{"formula": "the reaction CH3C(C)CH2* → CH3C(C)CH* + H* on Al-terminated RuAl(100)", "xc": "RPBE//rev-vdW-DF2", "remark": "not checked against measurements", "reaction energy at infinite separation of the adsorbed species [eV]": 0.38}
{"formula": "an isolated pair of neutral Cu and Ba atoms", "case": "lowest electronic state found, spin-unrestricted", "xc": "scalar-relativistic r²SCAN", "net number of unpaired electrons at 0.7 Å": 3, "net number of unpaired electrons at 0.8 Å": 1, "net number of unpaired electrons at 0.9 Å": 1, "net number of unpaired electrons at 1 Å": 1, "net number of unpaired electrons at 1.1 Å": 1, "net number of unpaired electrons at 1.2 Å": 1}